We ran DD-RSH-CAM on Au at the B position (AuB) in Al7BN8 [Cm, monoclinic] (an ordered alloy) and found that its minimum Au–N interatomic distance in charge state -1 is 2.17 Å, its distance of the Au atom from the lattice site, charge -1 is 0.15 Å, its minimum Au–N interatomic distance in charge state -2 is 2.26 Å and its distance of the Au atom from the lattice site, charge -2 is 0.12 Å.
When Au at the In position (AuIn) in Al7InN8 [Cm, monoclinic] (an ordered alloy) is calculated with DD-RSH-CAM, the minimum Au–N interatomic distance in charge state +2 is 2.02 Å, the distance of the Au atom from the lattice site, charge +2 is 0.05 Å, the minimum Au–N interatomic distance in charge state +1 is 2.12 Å, the distance of the Au atom from the lattice site, charge +1 is 0.02 Å, the minimum Au–N interatomic distance in charge state 0 is 2.11 Å and the distance of the Au atom from the lattice site, charge 0 is 0.12 Å.